DFT results

With DFT-r2SCAN, we obtain for Zn₁₆MgY₂ [R3m] an absorption of a small sphere in water (400 to 700 nm) of 8.8 μm²/μm³ and an absorption of a small sphere in water (700 to 1350 nm) of 4.1 μm²/μm³.

With r2SCAN+U, we obtain for Fe₂CuSr₃O₉ [P-3m1] a colour CIELAB (L*) of 52, a colour CIELAB (a*) of 5, a colour CIELAB (b*) of -5 and a colour CIELAB (C*) of 7.